Formula  Case  Method  Remark  Result
amorphous SiO2 surface at a coverage of 4.1 Si-CH3 groups per nm²  C atom (in a molecule with no bond to the surface; bonded to 3 H and N; one of 4 alike) of intact adsorbed Hf(NEtMe)4, surface coverage 0.69 nm⁻²  PBEsol ΔSCF on r²SCAN+rVV10 geometries  its lab check passed, but had no case like this; one small patch, and a learned potential made the glass  C 1s binding energy (referenced to the vacuum level of the adsorbate-free surface, calibrated to one measured line) 290.03 eV
hydroxylated m-HfO2(-111) slab with 2.3 singly coordinated and 2.3 bridge-bonded OH groups per nm² of surface  C atom (bonded to H and 2 C; one of 5 alike) of intact adsorbed benzaldehyde, surface coverage 0.76 nm⁻²  PBEsol ΔSCF on r²SCAN+rVV10 geometries  its lab check passed, but had no case like this  C 1s binding energy (referenced to the vacuum level of the adsorbate-free surface, calibrated to one measured line) 290.67 eV
Ru(0001)-(2×2) with 0.25 ML of O in hcp sites  C atom (in C3H7ClSi; bonded to 2 H and 2 C) of reacted Si(nPr)Cl3 (split into C3H7ClSi (on O and Ru) and 2 × Cl (on Ru)), surface coverage 0.99 nm⁻²  r²SCAN ΔSCF on r²SCAN+rVV10 geometries  its lab check passed, but had no case like this; other products may be lower  C 1s core-level binding energy (CLBE, Fermi-level reference, aligned to one measured peak) 284.33 eV
β-Si3N4(0001) surface with 6.0 NH2 and 6.0 NH groups per nm²  C atom (in C8H11O2Si; bonded to H and 2 C; one of 5 alike) of the adsorbed product of the step N-H* + SiPh(OMe)3 → N-SiPh(OMe)2* + MeOH, surface coverage 0.67 nm⁻²  PBEsol ΔSCF on r²SCAN+rVV10 geometries  its lab check passed, but had no case like this; the product may have lower forms  C 1s binding energy (referenced to the vacuum level of the adsorbate-free surface, calibrated to one measured line) 289.03 eV
bare RuAl (110) substrate  C atom (bonded to 3 H and N; C-N 1.44 Å; one of 2 alike) of intact adsorbed Ti(NMe2)4, surface coverage 1.00 nm⁻²  r²SCAN ΔSCF on r²SCAN+rVV10 geometries  its lab check passed, but had no case like this  C 1s core-level binding energy (CLBE, Fermi-level reference, aligned to one measured peak) 285.46 eV
Si(111), with one H on each top Si atom  C atom (in C5H9O2; bonded to 2 C and O) of reacted acetylacetone (enol) (turned into C5H9O2 (with H from the slab, on Si)), coverage 0.87 per nm²  HSE06 ΔSCF on r²SCAN+rVV10 geometries  other products may be lower  C 1s binding energy (referenced to the vacuum level of the adsorbate-free surface, calibrated to one measured line) 290.84 eV
bare, unpassivated (0001) surface of the α polymorph of Al2O3  C atom (bonded to N and 2 C; C-N 1.36 Å, C-C 1.40 to 1.41 Å) of intact adsorbed benzotriazole, surface coverage 0.73 nm⁻²  PBEsol ΔSCF on r²SCAN+rVV10 geometries  its lab check passed, but had no case like this  C 1s binding energy (referenced to the vacuum level of the adsorbate-free surface, calibrated to one measured line) 290.99 eV
bare AlN(10-10)  C atom (in C5H7O2; bonded to 3 H and C; C-C 1.53 Å) of reacted acetylacetone (enol) (split into C5H7O2 (on Al and N) and H (on N)), coverage 1.08 per nm²  HSE06 ΔSCF on r²SCAN+rVV10 geometries  its lab check passed, but had no case like this; other products may be lower  C 1s binding energy (referenced to the vacuum level of the adsorbate-free surface, calibrated to one measured line) 288.67 eV